DFT results

* BC2As (Pmm2), (100) plane strained biaxially by +1%: LDA DOS within ~0.2 eV of EF 0.023 states/eV per atom, energy difference ΔE with respect to the unstrained lattice 3.528 meV atom⁻¹, mean biaxial stress (tension positive) 6.379 GPa
* TaWS3Se (P3m1): optB88-vdW DOS within ~0.2 eV of EF 0.411 states/eV per atom
* Si5C4Ge (P3m1), at 16 GPa: r²SCAN DOS within ~0.2 eV of EF 0.147 states/eV per atom
* BiCoO3 (R3c), +2% biaxial strain in the (0001) plane: LDA (remark: doubtful: the average over energy may be far from the value at the Fermi level itself, and can even change the other way) DOS within ~0.2 eV of EF 0.363 states/eV per atom